Calculated properties

Within r2SCAN, Nb8Re (I4/mmm) (at 4 GPa) is found to have a change in volume of -2.002 %.

Within r2SCAN, GeSnSTe (P4/mmm) (under 2 GPa pressure) is found to have a change in volume of -3.473 %.

Within r2SCAN, Ca<sub>4</sub>Ag<sub>3</sub>Ge (R-3m) (under 3 GPa pressure) is found to have a change in volume of -5.874 %.

Ga<sub>2</sub>Al<sub>2</sub>Se<sub>3</sub>S (P3m1) (under 3 GPa pressure) was studied in r2SCAN+D3(BJ), where its change in volume equals -7.255 %.

Within HSE06, CsAuSe<sub>2</sub> (P4/mbm) (under 0.5 GPa pressure) is found to have a change in volume of -2.605 %.

CaAg<sub>2</sub>Se<sub>4</sub> (I4<sub>1</sub>/a) (under 4 GPa pressure) was studied in r2SCAN, where its change in volume equals -10.40 %.

ScGe<sub>2</sub>SbTe<sub>5</sub> (P3m1) (under 2 GPa pressure) was studied in r2SCAN+rVV10, where its change in volume equals -4.080 %.

Ni<sub>5</sub>Co<sub>2</sub>Sn (I4/mmm) (under 2.5 GPa pressure) was studied in PBEsol, where its change in volume equals -1.179 %.

Within HSE06, chalcopyrite MgGeP<sub>2</sub> (under 3 GPa pressure) is found to have a change in volume of -3.756 %.

BaLaMn<sub>2</sub>S<sub>5</sub> (P4/mmm) (under 4 GPa pressure) was studied in PBEsol, where its change in volume equals -8.215 %.

Within r2SCAN, Ba<sub>2</sub>SrSn<sub>2</sub>O<sub>7</sub> (I4/mmm) (under 10 GPa pressure) is found to have a change in volume of -6.385 %.

Within HSE06, TlPbGeO<sub>3</sub>F (P-6m2) (under 15 GPa pressure) is found to have a change in volume of -19.09 %.